Calculated properties

1. ordered Rb₀.₅K₀.₅Sn [Cc]: DFT (r2SCAN) calculated band gap 1.06 eV